Computed values

We ran DFT (r2SCAN) on Au4La3Si4 (Immm, No. 71) and found that its permittivity at 633 nm (ε1) is 4.4 and its permittivity at 633 nm (ε2) is 17. When PtPd6Ba2P (C2/m, No. 12) is calculated with DFT (r2SCAN), the permittivity at 633 nm (ε1) is 3.0 and the permittivity at 633 nm (ε2) is 20. When Hg4I (C2/m) is calculated with r2SCAN+rVV10, the permittivity at 633 nm (ε1) is 9.9 and the permittivity at 633 nm (ε2) is 11. When AlZn3Hf2 (Pmm2, No. 25) is calculated with DFT (r2SCAN), the permittivity at 633 nm (ε1) is 2.6 and the permittivity at 633 nm (ε2) is 17. When Cu2Si2AsP3 (C2, No. 5) is calculated with DFT (r2SCAN), the permittivity at 633 nm (ε1) is 0.16 and the permittivity at 633 nm (ε2) is 3.3. We ran DFT (r2SCAN) on HfTiRh (P4/nmm) and found that its permittivity at 633 nm (ε1) is 0.38 and its permittivity at 633 nm (ε2) is 31. We ran DFT (r2SCAN) on Ga4IrNi3Ca2 (P-4m2, No. 115) and found that its permittivity at 633 nm (ε1) is -11 and its permittivity at 633 nm (ε2) is 17. We ran DFT (r2SCAN) on Rh3Mg (I4/mmm, No. 139) and found that its permittivity at 633 nm (ε1) is -14 and its permittivity at 633 nm (ε2) is 34. When SrLaY2Ru (P4/mmm) is calculated with DFT (r2SCAN), the permittivity at 633 nm (ε1) is -0.73 and the permittivity at 633 nm (ε2) is 13. We ran DFT (r2SCAN) on Rh4Ca2SbAs3 (P-4m2, No. 115) and found that its permittivity at 633 nm (ε1) is -5.0 and its permittivity at 633 nm (ε2) is 11. When BaBi2O5 (Cmcm) is calculated with DFT (r2SCAN), the permittivity at 633 nm (ε1) is 1.7 and the permittivity at 633 nm (ε2) is 0.80. We ran DFT (r2SCAN) on NiPt2Ge (I4/mcm, No. 140) and found that its permittivity at 633 nm (ε1) is 5.2 and its permittivity at 633 nm (ε2) is 46.